Simulation summary

1. Sb2SeTe2, neutral Te antisite on the Se site (Te_Se) in a sheet, supercell of 35 atoms: DFT (LDA) (remark: doubtful) VBM depth below vacuum 5.4 eV
2. monoclinic BiSbS3 (space group No. 11), two-dimensional structure, number of layers: 3: PBE+D3(BJ) VBM depth below vacuum 5.8 eV
3. zinc-blende GaAs (space group No. 216), (110) facet, 4.0 Å thick: DFT-PBEsol VBM depth below vacuum 5.3 eV [lab value: ionisation energy 5.56 eV ((110) face)]
4. trigonal In2NP (space group No. 156), (11-20) facet, 9.7 Å thick: SCAN VBM depth below vacuum 5.3 eV